Fe₂HgRbBr₈ [P1̄, #2] was studied in HSE06, where its theoretical band gap equals 1.91 eV.
Within r2SCAN+U+rVV10, BaCuCo2Cl8 [P-1] is found to have a site moments (Cu) of -0.56 μB and a site moments (Co) of 2.55 μB.
Within r²SCAN, Sc2TiTaN4 [P2/m] is found to have a resistivity times mean free path along worst axis of 11.9 ×10⁻¹⁶ Ω m².
IrRh₃La₂ [R3̄m, #166] was studied in r²SCAN, where its reflectance (450 nm) equals 52 %, its reflectance (550 nm) equals 60 %, its reflectance (633 nm) equals 67 % and its reflectance (650 nm) equals 68 %.
BaCuSi [P213] was studied in r²SCAN, where its shear modulus equals 25.9 GPa, its Young's modulus equals 67.1 GPa, its Poisson ratio equals 0.30, its density equals 5.25 g/cm³, its hydrostatic bulk modulus equals 54.9 GPa and its universal anisotropy index equals 0.09.
Ru-99 Moessbauer spectrometry of Ru₅Mo₂SiB₂ [P4/mbm, #127] was studied in r²SCAN, where its mean isomer shift against Ru metal equals -0.19 mm/s.
Within r2SCAN+rVV10 shifted to the HSE06 gap, HfLi₂Fr₂Te₄ [C222, #21] is found to have a refractive index at long wavelengths of 2.24, an electronic permittivity of 5.00, a refractive index at 589 nm of 2.41, a birefringence at long wavelengths of 0.007, a birefringence at 589 nm of 0.018 and an onset of direct absorption at 1 per μm of 3.13 eV.
Within r²SCAN, IrNbTa₂ [Ama2, #40] is found to have an electrons per atom (filled shells, Ta 5d) of 4.0, a band centre from the Fermi level (filled shells, Ta 5d) of -2.59 eV, an electrons per atom (filled shells, Nb 4d) of 4.3, a band centre from the Fermi level (filled shells, Nb 4d) of -2.57 eV, an electrons per atom (filled shells, Ir 5d) of 7.8 and a band centre from the Fermi level (filled shells, Ir 5d) of -3.70 eV.
Within r2SCAN+rVV10, C₄H₆CuN₈ [P2₁/c, #14] is found to have an electrons per atom (filled shells, H 1s) of 0.4 and a band centre from the valence band top (filled shells, H 1s) of -7.00 eV.
Within r2SCAN+rVV10, BaAsN [P6̄m2, #187] is found to have an energy above hull of 27 meV/atom, a cohesive energy of 4.24 eV/atom and a density of 4.82 g/cm³.
Within r²SCAN, PdNiHf [Amm2, #38] is found to have an absorption of a small sphere in water (400 to 700 nm) of 13 μm²/μm³ and an absorption of a small sphere in water (700 to 1350 nm) of 5.0 μm²/μm³.
Ca2Cu3Zn2 [C2/m] was studied in r²SCAN, where its electrons per atom (filled shells, Cu 3d) equals 9.8, its band centre from the Fermi level (filled shells, Cu 3d) equals -3.07 eV, its electrons per atom (filled shells, Zn 3d) equals 10 and its band centre from the Fermi level (filled shells, Zn 3d) equals -7.54 eV.